| Compound | Space group | System | Method | Remark | Result |
|---|---|---|---|---|---|
| amorphous InGaZnO4 of low density (5.53 g/cm³) | - | O atom (of a hydroxyl; neighbours Ga at 1.90 Å (which has 5 O), Zn at 2.10 Å (4 O), Zn at 2.13 Å (4 O); H at 0.993 Å; 0.99 Å from the defect) at interstitial H (charge +1; as a hydroxyl; nearest metals Ga at 2.3 Å, Zn at 2.4 Å, Zn at 2.5 Å, Zn at 2.5 Å and Ga at 2.9 Å) | LAK on r2SCAN geometries | such values missed their lab check; a learned potential made the glass | quadrupole coupling C_Q of ¹⁷O -5.51 MHz; field-gradient asymmetry η 0.67 |
| MgO | Fm-3m | Sc on Mg's site next to interstitial H, charge 0, atom: O with 5 Mg at 2.10 to 2.14 Å and 1 Sc at 2.19 Å, 2.2 Å from the defect | DFT-r2SCAN | - | Bader charge of O (ground state) -1.62 e; change in the Bader charge of O (from the perfect crystal) 0.05 e |
| SiH3(NiPr2) on clean GaAs(110) | - | intact molecule, surface coverage 0.74 nm^-2 | RPBE-D3//r2SCAN+rVV10 | the same calculation in r2SCAN+rVV10 missed its lab check | adsorption energy (negative if bound) -0.69 eV |
| Mo(PF3)4(ads) → Mo(PF3)3(ads) + PF3(ads) on Mo/Si-terminated t-MoSi2(110) | - | - | harmonic transition-state theory on rev-vdW-DF2 | this method missed its lab check on barriers; a ligand is bound by another atom than usual; an earlier saddle may be higher; no saddle was found on the path | log10 of the backward rate constant in s⁻¹ (300 °C, per site at unit coverages) -1.1 |
| gas-phase proton-transfer reaction Si(CH3)4 + HBr → SiBr(CH3)3 + CH4 | - | - | PBE0-D3(BJ)//ωB97X-D3(BJ) | the same calculation in ωB97M-V missed its lab check on activation energies | activation enthalpy at 298 K (from separated reactants, singlet path) 124.7 kJ/mol |
| Si2N2O | Cmc21 | Sb on Si's site, net spin 1 μB at charge -2 and 0 μB at charge -3, in a metastable form at charge -2 | DFT-r2SCAN | one charge is never the lowest (negative U); the same atoms are lower as another defect; such energies were too low in their lab check | vertical photoionization energy (electron release from charge -3) 2.24 eV; vertical emission energy if radiative (hole capture at charge -3) 3.38 eV |
| a-GaZnO (Ga:Zn = 1:1) | - | Ga atom (bonded to 4 O; 2.82 Å from the defect) at interstitial H (charge -1; as H on metal; nearest metals Ga at 1.6 Å, Ga at 2.5 Å, Zn at 2.7 Å, Ga at 2.8 Å and Zn at 3.0 Å) | DFT-r2SCAN | not checked against measurements; a learned potential made the glass; usually not the lowest form at this charge; includes a lasting rearrangement of the glass; without the cell's charged background, about 0.2 eV higher per unit of positive charge; with the core hole its sign may differ | initial-state Ga 1s binding-energy shift (relative to its element's mean in the defect-free film) 0.25 eV; initial-state Ga 1s binding-energy shift (relative to the same atom without the defect) -0.16 eV |
| dimerized Si(100) (2×1) with a monolayer of H, one on each dimer atom | - | Cl atom (bonded to Mo, and to Si of the surface) of intact adsorbed MoOCl4, areal coverage of 0.85 per square nanometer | r2SCAN ΔSCF on r2SCAN+rVV10 geometries | its lab check passed, but had no case like this; partly dissociated, with a bond stretched by over 18%; at best metastable, as a reacted form is lower; a bond of the surface opens | core-level Cl 2p3/2 binding energy (from the vacuum level of the adsorbate-free surface, calibrated to one measured line) 204.24 eV |
| Ir(CH3)F5···In(CH3)2F product complex formed by gas-phase ligand exchange between IrF6 and In(CH3)3 | - | multiplicity = 4 | r2SCAN-D4//ωB97X-D3(BJ) | not checked against measurements; strong spin-orbit coupling is left out | enthalpy at 298 K relative to the separated reactants -282.0 kJ/mol |
| second transition state in the aqueous cleavage of the Hf-N bond of Hf(OH)3-NHHf(OH)3 (a cluster model of the oxidised surface of a nitride of Hf) by H2O2 (keeping its O-O bond) | - | 3 further explicit waters, etchant at 1 mol/L, a path on which the metal first binds the new group; at this point: H transfer | B3LYP-D4/C-PCM | - | Hf-N distance (bond to the leaving group) 2.299 Å; magnitude of the imaginary frequency 370 cm-1 |
| low-cristobalite SiO2(101) carrying 4.9 single (Q³) SiOH groups per 100 Å² | - | reaction O-AlBr2* + NH3 → O-AlBr(NH2)* + HBr (co-reactant's ligand exchange; following O-H* + AlBr3 → O-AlBr2* + HBr; the grafted Al is bonded to one O and one OH of the surface), cell area 1.63 nm² | HSE06-D3(BJ)//r2SCAN+rVV10 with a ωB97M-V cluster correction | r2SCAN+rVV10 missed its lab check on barriers; a lower path may exist; the saddle covers only part of the step; the saddle may be that of another motion | activation barrier (from the adsorbed state) 2.10 eV; transition-state energy (relative to the separated reactants) 0.90 eV |
| Ga vacancy with added 3 H near the interface of Si3N4 on the polar faces of Al0.25Ga0.75N | - | in Al0.25Ga0.75N, 3.2 Å from the metal-polar Al0.25Ga0.75N(0001)/Si3N4 interface (no. 1) | DFT-HSE06 | one site in one model | net spin moment (charge state +1) 1 μB; largest Hirshfeld spin of one atom, on N (charge state +1) 0.73 μB |